First-principles data

1. Ba2SrCaS4 (P2/m): HSE06 length of lattice vector a 7.512 Å, b lattice parameter 4.338 Å, unit-cell parameter c 7.540 Å, density 3.801 g/cm³, average nearest-neighbor distance ⟨dNN⟩ 3.019 Å, β (conventional cell) 109.4 deg
2. V2CGe (R3m, #160): HSE06 (remark: doubtful: it includes the strain energy of another functional's geometry) formation energy -0.56 eV atom⁻¹
3. Ga3InN4 (Pm, #6): PBEsol (remark: doubtful) static dielectric constant κ 11.6
4. La2IrNi2 (Immm): HSE06 DOS within ~0.2 eV of EF 0.475 states/eV per atom